Simulation summary

With DFT (r2SCAN), we obtain for TmN (Fm-3m) a B_0 of 188 GPa.
With r2SCAN+rVV10, we obtain for tetragonal Mg4MnTe4Se (I-4, no. 82) a B_0 of 42 GPa.
Calculations on monoclinic La6N5 (C2/m, no. 12) with DFT (r2SCAN) yield a B_0 of 92 GPa.
Calculations on D022 titanium trialuminide with DFT (r2SCAN) yield a B_0 of 116 GPa. As measured, it has a bulk modulus of 105.6 GPa (tI8, polycrystal, average of single-crystal constants).
With r2SCAN+rVV10, we obtain for tetragonal HgAl2Te4 (I-4, no. 82) a B_0 of 34 GPa.
With r2SCAN+rVV10, we obtain for hexagonal zinc monoselenide a B_0 of 68 GPa. As measured, ZnSe (cubic, F-43m) has a bulk modulus of 59.5 GPa (single crystal, 298 K, from single-crystal elastic constants at constant E).
Calculations on Ca5Al (Pnma) with DFT (r2SCAN) yield a B_0 of 21 GPa.
Calculations on tetragonal BaSn2Bi (P4/mmm, no. 123) with r2SCAN+rVV10 yield a B_0 of 43 GPa.
With DFT (r2SCAN), we obtain for K2NaInF6 (Fm-3m) a B_0 of 46 GPa.
With DFT (r2SCAN), we obtain for cubic Cs2TlRuF6 (Fm-3m, no. 225) a B_0 of 41 GPa.
With DFT (r2SCAN), we obtain for Ca5P8 (C2/m) a B_0 of 56 GPa.
Calculations on monoclinic Zn3SeS2 (Cc, no. 9) with r2SCAN+rVV10 yield a B_0 of 76 GPa.
Calculations on tetragonal Rh3P2 (P-4m2, no. 115) with DFT (LDA) yield a B_0 of 250 GPa.
With r2SCAN+rVV10, we obtain for orthorhombic Zr3Bi2Sb (Cmcm, no. 63) a B_0 of 97 GPa.
With DFT (r2SCAN), we obtain for orthorhombic Y3PdO (Pnma, no. 62) a B_0 of 92 GPa.
Calculations on cubic triiron silicide (Pm-3m, no. 221) with DFT (r2SCAN) yield a B_0 of 169 GPa.
Calculations on tetragonal TaAu3 (P4/mmm, no. 123) with DFT (r2SCAN) yield a B_0 of 173 GPa.
With r2SCAN+rVV10, we obtain for Sr14Sn3As12 (R3) a B_0 of 43 GPa.
Calculations on enargite-type copper(I) tetrathiophosphate with DFT (PBEsol) yield a B_0 of 94 GPa.
Calculations on cubic NiCd (Fd-3m, no. 227) with DFT (r2SCAN) yield a B_0 of 106 GPa.
Calculations on rhombohedral Mo3N2 (R-3m, no. 166) with DFT (r2SCAN) yield a B_0 of 340 GPa.
Calculations on orthorhombic Zr4Ni3Rh (Pmm2, no. 25) with DFT (r2SCAN) yield a B_0 of 152 GPa.
With DFT (r2SCAN), we obtain for tetragonal LaAuTl2 (I4/mmm, no. 139) a B_0 of 57 GPa.
With r2SCAN+U, we obtain for monoclinic Y2VO5 (C2/c, no. 15) a B_0 of 96 GPa.
With DFT (r2SCAN), we obtain for rhombohedral Al3O3(PO4) (R3m, no. 160) a B_0 of 188 GPa.
With DFT (r2SCAN), we obtain for trigonal YAlTeO6 (P312, no. 149) a B_0 of 166 GPa.
With r2SCAN+rVV10, we obtain for orthorhombic BaAg2SnS4 (I222, no. 23) a B_0 of 43 GPa.
Calculations on triclinic Ag5In2Cl12 (P-1, no. 2) with DFT (r2SCAN) yield a B_0 of 22 GPa.
Calculations on Nb2Ni3Se8 (Pbam) with DFT (r2SCAN) yield a B_0 of 31 GPa.
With DFT (r2SCAN), we obtain for orthorhombic YIrGe2 (Immm, no. 71) a B_0 of 134 GPa.
With DFT (r2SCAN), we obtain for monoclinic Sr3Ga2P4 (C2/c, no. 15) a B_0 of 54 GPa.
Calculations on ZrOsSi (Pnma) with DFT (r2SCAN) yield a B_0 of 215 GPa.